Simulation summary

Crystal  Symmetry  Case  Functional  Remark  Classical electron-capture energy barrier from the crossing of the configuration-coordinate curves, initial charge -4 [eV]  Marcus barrier height for electron trapping at the defect with charge -4 [eV]
monoclinic HfO2  P21/c  Ir on Hf's site, net spin 1 μB at charge -4 and 0 μB at charge -5, in a metastable form at charge -4  HISS  it has rearranged away from the named sites; one charge is never the lowest (negative U); an unsure charge correction; such barriers missed their lab check, and real ones can be far lower  0.01  0.00